Simulation summary

formula  system  method  remark  result
gas-phase reaction MoO2Cl2 → MoO2Cl + Cl  -  optB88-vdW//PBE0-D3(BJ)  -  molar enthalpy of reaction at 298 K 426.1 kJ mol⁻¹
the gas-phase reaction Si3H8 → SiH3SiH2 + SiH3  -  rev-vdW-DF2//PBE0-D3(BJ)  not checked against measurements  molar enthalpy of reaction at 298 K 295.3 kJ mol⁻¹
gas-phase reaction BH2(NCO) → BH + HNCO  -  CCSD(T)//PBE0-D3(BJ)  not checked against measurements  reaction enthalpy change, ΔH_rxn (298 K) 438.3 kJ mol⁻¹
gas-phase reaction CH3CH2NHCH3 → CH3NH2 + C2H4  -  PBE0-D3(BJ)  not checked against measurements  molar enthalpy of reaction at 298 K 93.7 kJ mol⁻¹; Δ_rS(298 K, 1 bar) 151 J/(mol K)
reaction of MoO2F2 with N2H4 to form MoO2(NH2NH)F and HF in the gas phase  -  CCSD(T)//ωB97X-D3(BJ)  the same calculation in ωB97M-V missed its lab check on transition metals' reaction enthalpies  enthalpy change from reactants to products at 298 K 8.0 kJ mol⁻¹
the gas-phase protolysis ScCl3 + HI → ScCl2I + HCl  -  CCSD(T)//ωB97X-D3(BJ)  the same calculation in ωB97M-V missed its lab check on transition metals' reaction enthalpies  enthalpy change from reactants to products at 298 K 9.1 kJ mol⁻¹
the gas-phase reaction Al(C2H5)2Cl → Al(C2H5)2 + Cl  -  RPBE//PBE0-D3(BJ)  not checked against measurements  molar enthalpy of reaction at 298 K 468.9 kJ mol⁻¹
gas-phase reaction HfCp2Cl2 + cyclo[OSiH2OSiH2OSiH2] → Hf(OSiH2OSiH2OSiH2Cl)Cp2Cl  second reactant: a molecular model of a siloxane ring of three Si; surface modeled: silica  r²SCAN-D4//ωB97X-D3(BJ)  not checked against measurements  enthalpy change from reactants to products at 298 K -8.5 kJ mol⁻¹
gas-phase silyl group transfer between MoO2F2 and SiHCl3 producing MoO2(SiCl3)F and HF  -  CCSD(T)//ωB97X-D3(BJ)  not checked against measurements; a species has a lower, rearranged form  enthalpy change from reactants to products at 298 K 109.0 kJ mol⁻¹
the gas-phase ligand exchange MoO2F2 + SiH3N(CH3)2 → MoO2(N(CH3)2)F + SiH3F  -  r²SCAN-D4//ωB97X-D3(BJ)  not checked against measurements  enthalpy change from reactants to products at 298 K -62.2 kJ mol⁻¹
gas-phase reaction BiH2Cl → BiH + HCl  -  ωB97M(2)//PBE0-D3(BJ)  not checked against measurements; spin-orbit coupling is treated only roughly  reaction enthalpy change, ΔH_rxn (298 K) 69.7 kJ mol⁻¹
the gas-phase reaction Ga(OMe) → GaH + HCHO  -  r²SCAN-D4//PBE0-D3(BJ)  not checked against measurements  reaction enthalpy change, ΔH_rxn (298 K) 230.2 kJ mol⁻¹
gas-phase reaction Al(dmap)I2 → Al(CH3NCH2CH(CH3)O)I2 + CH3  dmap: 1-dimethylamino-2-propoxide  RPBE//PBE0-D3(BJ)  not checked against measurements  molar enthalpy of reaction at 298 K 243.1 kJ mol⁻¹
gas-phase reaction MoHI2 → MoI + HI  -  PBE0-D3(BJ)  not checked against measurements  reaction enthalpy change, ΔH_rxn (298 K) 186.6 kJ mol⁻¹; entropy change of the reaction at 298 K and 1 bar 118 J/(mol K)
gas-phase reaction TiCl3 → TiCl2 + Cl  -  rev-vdW-DF2//PBE0-D3(BJ)  -  molar enthalpy of reaction at 298 K 467.5 kJ mol⁻¹
gas-phase reaction Zr(tBu)(NMe2)3 → ZrH(NMe2)3 + Me2C=CH2  -  r²SCAN-D4//PBE0-D3(BJ)  not checked against measurements  reaction enthalpy change, ΔH_rxn (298 K) 89.6 kJ mol⁻¹
gas-phase reaction WI3 → WI2 + I  -  ωB97M(2)//PBE0-D3(BJ)  not checked against measurements  molar enthalpy of reaction at 298 K 299.6 kJ mol⁻¹
the gas-phase silylation Ni(CH2CHCH2)2 + Si2H6 → Ni(CH2CHCH2)(SiH3) + SiH3CH2CHCH2  -  CCSD(T)//ωB97X-D3(BJ)  not checked against measurements; a large T1 diagnostic  enthalpy change from reactants to products at 298 K 122.2 kJ mol⁻¹
gas-phase reaction TiCl3(NEtMe) → TiCl3(NHMe) + C2H4  -  r²SCAN-D4//PBE0-D3(BJ)  not checked against measurements  reaction enthalpy change, ΔH_rxn (298 K) 96.7 kJ mol⁻¹
gas-phase reaction MoOCl4 + Si(OH)(CH3)(OSiH3)2 → Mo(OSi(CH3)(OSiH3)2)(OH)Cl4  second reactant: a molecular model of a silanol beside a methyl; surface modeled: a low-k organosilicate  PW6B95-D3(BJ)//ωB97X-D3(BJ)  not checked against measurements  enthalpy change from reactants to products at 298 K 14.6 kJ mol⁻¹
gas-phase reaction MoOCl4 + C6H5OH → Mo(OC6H5)(OH)Cl4  second reactant: a molecular model of a phenolic hydroxyl; surface modeled: an oxidised carbon mask, or a resist  PBE0-D3(BJ)//ωB97X-D3(BJ)  not checked against measurements  enthalpy change from reactants to products at 298 K 19.9 kJ mol⁻¹
the gas-phase silylation MoF6 + SiH4 → Mo(SiH3)F5 + HF  -  PBE0-D3(BJ)//ωB97X-D3(BJ)  not checked against measurements  enthalpy change from reactants to products at 298 K 75.4 kJ mol⁻¹
gas-phase reaction PH2(NEtMe) → PH + HNEtMe  -  r²SCAN-D4//PBE0-D3(BJ)  not checked against measurements  reaction enthalpy change, ΔH_rxn (298 K) 198.6 kJ mol⁻¹
gas-phase formation of TaHCl4 and AlH2Cl from TaCl5 and AlH3 via ligand exchange  -  CCSD(T)//ωB97X-D3(BJ)  not checked against measurements  enthalpy change from reactants to products at 298 K -43.9 kJ mol⁻¹
gas-phase reaction MoOCl4 + Si(OH)(CH3)(OSiH3)2 → MoO(OSi(CH3)(OSiH3)2)Cl3 + HCl  second reactant: a molecular model of a silanol beside a methyl; surface modeled: a low-k organosilicate  PBE0-D3(BJ)//ωB97X-D3(BJ)  not checked against measurements; the new group bends back onto the metal, which a surface may not allow  enthalpy change from reactants to products at 298 K -36.1 kJ mol⁻¹
gas-phase reaction SiH3Cl → SiH2Cl + H  -  PBE0-D3(BJ)  not checked against measurements  molar enthalpy of reaction at 298 K 363.7 kJ mol⁻¹; Δ_rS(298 K, 1 bar) 126 J/(mol K)
gas-phase reaction IrCp(CO)2 + NH3 → Ir(NH2)(CO)2 + CpH  -  ωB97M(2)//PBE0-D3(BJ)  not checked against measurements  reaction enthalpy change, ΔH_rxn (298 K) 177.9 kJ mol⁻¹
gas-phase reaction RhHCl2 → RhCl + HCl  -  PBE0-D3(BJ)  not checked against measurements; a ground state's spin is unsure; spin-orbit coupling is treated only roughly  reaction enthalpy change, ΔH_rxn (298 K) 118.3 kJ mol⁻¹; entropy change of the reaction at 298 K and 1 bar 122 J/(mol K)
gas-phase reaction TaCl5 + NH3 → TaCl4(NH2) + HCl  -  ωB97M-V//PBE0-D3(BJ)  not checked against measurements  reaction enthalpy change, ΔH_rxn (298 K) 11.5 kJ mol⁻¹; ΔG (298 K, 1 bar) 11 kJ mol⁻¹; ΔG (500 K, 1 bar) 10 kJ mol⁻¹; ΔG (700 K, 1 bar) 8 kJ mol⁻¹
the gas-phase reaction SiI3N(C(CH3)(NCH3))(CH3) → SiI2N(C(CH3)(NCH3))(CH3) + I  -  RPBE//PBE0-D3(BJ)  -  molar enthalpy of reaction at 298 K 211.4 kJ mol⁻¹
gas-phase activation of SiH4 by Rh(Me-amd)(CO)2 to give the oxidative addition product RhH(Me-amd)(SiH3)(CO)2  Me-amd: N,N'-dimethylacetamidinate  ωB97M-V//ωB97X-D3(BJ)  this method missed its lab check on transition metals' reaction enthalpies  enthalpy change from reactants to products at 298 K -14.3 kJ mol⁻¹; ΔG_rxn (100 °C, 1 bar) 36.8 kJ mol⁻¹; ΔG_rxn (200 °C, 1 bar) 50.9 kJ mol⁻¹; ΔG_rxn (300 °C, 1 bar) 64.8 kJ mol⁻¹; ΔG_rxn (400 °C, 1 bar) 78.6 kJ mol⁻¹
the gas-phase reaction BCl2(NEt2) → BHCl2 + EtN=CHMe  -  ωB97M(2)//PBE0-D3(BJ)  not checked against measurements  reaction enthalpy change, ΔH_rxn (298 K) 214.1 kJ mol⁻¹